Simulation summary

According to DFT-HSE06, alpha′-Ca(BH4)2 [I-42d] has a calculated minimum direct band gap of 6.62 eV.